When MgCuRb2Cl5 (Cmc21) is calculated with r²SCAN+rVV10, the electron mass (along a) is 0.37 m_e, the electron mass (along c) is 0.45 m_e and the electron mass (along b) is 0.48 m_e.
We ran r²SCAN+rVV10 on C12H15NO5 (P21) and found that its electron mass (along b) is 4.1 m_e and its electron mass (along a) is 49 m_e.
We ran r²SCAN+U on Mn2Sr2O5 (Cmmm) and found that its electron mass (along a) is 0.83 m_e, its electron mass (along c) is 1.7 m_e and its electron mass (along b) is 4.2 m_e.
We ran r²SCAN+rVV10 on C8H8N2O4 (P-1) and found that its electron mass (at 19° from [101]) is 1.7 m_e, its electron mass (at 11° from b) is 2.1 m_e and its electron mass (at 20° from [10−1]) is 36 m_e.
We ran r²SCAN+U+rVV10 on TiInMgCl6 (Cc) and found that its electron mass (along b) is 6.7 m_e, its electron mass (at 11° from a) is 10 m_e and its electron mass (at 11° from the normal to the ab plane) is 12 m_e.
When TaTlOBr2Cl2 (C2) is calculated with r²SCAN+rVV10, the electron mass (along c) is 0.43 m_e and the electron mass (along b) is 1.1 m_e.
When CrCeBO5 (C2/c) is calculated with r²SCAN+U, the electron mass (along [101]) is 26 m_e.
We ran r²SCAN on C-type indium metaphosphate (Cc) and found that its electron mass (at 5° from a) is 0.56 m_e, its electron mass (along b) is 0.59 m_e and its electron mass (at 5° from the normal to the ab plane) is 0.60 m_e.